With r²SCAN+rVV10, we obtain for LiCl2F8 (C2/c) a μ_0M_s of 0.081 T and a spin polarization at the Fermi level of -100 %.
Calculations on C15H16N2O4 (P-1) with r²SCAN+rVV10 yield a number of 2p electrons per carbon atom in filled states of 2.7, a carbon 2p band centre (filled states only, valence band top at zero) of -4.74 eV, a number of 1s electrons per hydrogen atom in filled states of 0.6, a hydrogen 1s band centre (filled states only, valence band top at zero) of -5.82 eV, a number of 2p electrons per oxygen atom in filled states of 4.7 and an oxygen 2p band centre (filled states only, valence band top at zero) of -3.49 eV.
Calculations on intermetallic MnPt2Zn8 (Immm) with DFT (r2SCAN) yield a density of states at the Fermi energy of 0.27 per eV per atom.
With r²SCAN+rVV10, we obtain for lithium protactinium chloride (LiPaCl6) (C2/m) a bandgap pressure coefficient α_P of 4.5 meV/GPa, a computed slope of E_g versus the natural logarithm of volume of -0.07 eV, a computed V(∂E_g^dir/∂V) of -0.11 eV and a bulk modulus under hydrostatic loading of 14.7 GPa.
With DFT (r2SCAN), we obtain for nickel gallium selenide (Ni2GaSe3) (Cc) a volume scaling exponent of the magnetic moment of 1.10 and a bulk modulus under hydrostatic loading of 63.7 GPa.
Calculations on francium lithium thallium fluoride (Fr2LiTlF6) (Fm-3m) with DFT (r2SCAN) yield an E_f of -2.62 eV/atom.
In experiments on Ga0.5In0.5Sb (alloy, F-43m), the band gap is 0.34 eV. Calculations on CuAu-ordered GaInSb2 with r²SCAN+rVV10 yield a computed band-gap energy of 0.09 eV.
With DFT (r2SCAN), we obtain for Mn2Ba2Sb2O (P63/mmc) a Curie-Weiss temperature θ_CW of -494 K.